Computed values

a (110)-oriented orthorhombic cobalt nickel arsenide Co₂Ni₃As₂ surface (Ibam) (slab thickness = 10.0 Å) was studied in r2SCAN meta-GGA, where its N(E) within ~0.2 eV of E_F equals 0.921 states/eV per atom. Within MS-PBEl, a (101̄0)-oriented hexagonal intermetallic NbNi₃ surface (P6₃/mmc) (slab thickness = 8.8 Å) is found to have a N(E) within ~0.2 eV of E_F of 0.503 states/eV per atom. The (100) surface of MgLa2Y (C2/m) (13.1 Å film) was studied in DFT (PBEsol), where its N(E) within ~0.2 eV of E_F equals 1.239 states/eV per atom. Within DFT (PBEsol), a (0001)-oriented rhombohedral manganese carbide Mn₃C₂ surface (R3̄c) (slab thickness = 8.8 Å) is found to have a N(E) within ~0.2 eV of E_F of 0.872 states/eV per atom, a spin polarization near E_F of -21.24 % and a maximum local spin moment of 2.043 μ_B. tetragonal intermetallic Ni₂AuZn (I4̄m2) was studied in DFT (PBEsol), where its N(E) within ~0.2 eV of E_F equals 1.036 states/eV per atom and its mean Fermi velocity ⟨v_F⟩ equals 2.446 10⁵ m/s. The (111) surface of VPd3 (Pm-3m) (6.6 Å film) was studied in r2SCAN meta-GGA (remark: doubtful), where its N(E) within ~0.2 eV of E_F equals 0.859 states/eV per atom. The (101) surface of ZrCd (P4/nmm) (8.7 Å film) was studied in r2SCAN+SOC, where its N(E) within ~0.2 eV of E_F equals 0.943 states/eV per atom. Within DFT-LDA, the (001) surface of ZrInSn (Cmcm) (6.2 Å film) is found to have a N(E) within ~0.2 eV of E_F of 0.744 states/eV per atom. Within r2SCAN+SOC, a (100)-oriented tetragonal intermetallic PtCu₃ surface (I4/mmm) (slab thickness = 7.4 Å) is found to have a N(E) within ~0.2 eV of E_F of 0.402 states/eV per atom. Within r2SCAN meta-GGA, a (010)-oriented monoclinic PdTeSe surface (P2₁/m) (slab thickness = 7.8 Å) is found to have a N(E) within ~0.2 eV of E_F of 0.529 states/eV per atom. Within HSE06 hybrid DFT, monoclinic intermetallic Y₂PdGa₂ (C2/m) is found to have a N(E) within ~0.2 eV of E_F of 0.472 states/eV per atom. Mn3B4 (Immm) was studied in HSE06 hybrid DFT, where its N(E) within ~0.2 eV of E_F equals 0.200 states/eV per atom, its spin polarization near E_F equals -0.46 % and its maximum local spin moment equals 2.843 μ_B. Experimentally, Mn3B4 (Immm) has an ordered moment of 0.44 μB (powder, for Mn, Mn at 4(g) site, neutron diffraction).